Computed values

Calculations on bismuth titanium fluoride (Bi$_{8}$TiF$_{6}$) [#1] with r2SCAN yield an atomic volume of 26.2 Å3/atom.